Q: What does r2SCAN+rVV10 give for Ru(EtCp)2 adsorbed on bare Ti(0001) (coverage 0.84 × 10¹⁴ cm⁻², molecular state) (remark: partly dissociated, with a bond stretched by over 18%; may include a change of the slab's magnetic state; the slab's magnetism is unchecked; the slab's magnetism is probably much exaggerated; at best metastable, as a reacted form is lower in r2SCAN+rVV10)?
A: The shortest adsorbate–surface Ru–Ti distance is 2.61 angstrom, the shortest adsorbate–surface C–Ti distance is 2.08 angstrom, the shortest adsorbate–surface H–Ti distance is 1.99 angstrom, the largest adsorption-induced change in Ru-C bond length is 0.930 angstrom, the largest change in C–C bond distance upon adsorption is 0.139 angstrom and the largest adsorption-induced change in C-H bond length is 0.077 angstrom.

Task: estimate the vdW-DF2 result for RuCp2 adsorbed on bare TiN(111), ending in Ti (coverage 1.08 × 10¹⁴ cm⁻², molecular state) (remark: partly dissociated, with a bond stretched by over 18%; at best metastable, as a reacted form is lower in r2SCAN+rVV10).
Answer: shortest adsorbate–surface Ru–Ti distance 2.53 angstrom